## tetragonal lead(II) titanate (No. 99)
PBEsol+U results
computed maximum bandgap in the neighbourhood of the Fermi energy: 2.365 eV
computed gap between the highest occupied and lowest unoccupied levels: 2.365 eV